Computed values

At the r2SCAN level, Na(O2)2 (C2/m) shows a net magnetic moment μ of 0.0 μ_B/atom.
At the PBE level, WP2 (Cmc21) shows a net magnetic moment μ of 0.0 μ_B/atom.
At the r²SCAN+rVV10 level, BaCo2Sb2 (No. 139) shows a net magnetic moment μ of 0.4 μ_B/atom.
At the r²SCAN+rVV10 level, Cs2MoTc2As3 (No. 38) shows a net magnetic moment μ of 0.0 μ_B/atom.
According to vdW-DF-cx, Ta3TeI7 (No. 156) has a net magnetic moment μ of 0.0 μ_B/atom.
According to r2SCAN, Sr2HgF6 (No. 139) has a net magnetic moment μ of 0.0 μ_B/atom.
At the HSE06 level, Na2LiPS4 (No. 82) shows a net magnetic moment μ of 0.0 μ_B/atom.
At the r2SCAN level, HfPdAl (No. 194) shows a net magnetic moment μ of 0.0 μ_B/atom.
According to r²SCAN+rVV10, HgTlSi5As3 (No. 160) has a net magnetic moment μ of 0.0 μ_B/atom.
At the r²SCAN+rVV10 level, Hg7Si16O32Cl14 (No. 2) shows a net magnetic moment μ of 0.0 μ_B/atom.
At the PBEsol level, Na3In3Te2Se4 (No. 160) shows a net magnetic moment μ of 0.0 μ_B/atom.
According to r2SCAN, KSbO3 (No. 227) has a net magnetic moment μ of 0.0 μ_B/atom.
According to r²SCAN+D4, LiOH·H2O (Pm) has a net magnetic moment μ of 0.0 μ_B/atom.
According to r²SCAN+U, MnCrVO6 (No. 2) has a net magnetic moment μ of 0.0 μ_B/atom.
According to r2SCAN, Ti4H5 (No. 111) has a net magnetic moment μ of 0.0 μ_B/atom.
According to r2SCAN, La3Ni2Pd2Zn4 (No. 71) has a net magnetic moment μ of 0.0 μ_B/atom.
At the r²SCAN+D4 level, Zr3Te4Cl4 (No. 156) shows a net magnetic moment μ of 0.0 μ_B/atom.
At the PBEsol level, ThRhGe (No. 109) shows a net magnetic moment μ of 0.0 μ_B/atom.
At the r2SCAN level, Fe2OsO6 (No. 162) shows a net magnetic moment μ of 0.9 μ_B/atom.
At the r²SCAN+D4 level, Y3O3BrCl2 (Cmme) shows a net magnetic moment μ of 0.0 μ_B/atom.
According to r²SCAN+U, rutile FeO2 has a net magnetic moment μ of 0.0 μ_B/atom.
According to r²SCAN+U+rVV10, K3Fe2Cl7F2 (No. 8) has a net magnetic moment μ of 0.0 μ_B/atom.
At the r2SCAN level, CaSnGeO5 (No. 15) shows a net magnetic moment μ of 0.0 μ_B/atom.
At the r²SCAN+rVV10 level, ZrTeI (No. 166) shows a net magnetic moment μ of 0.3 μ_B/atom.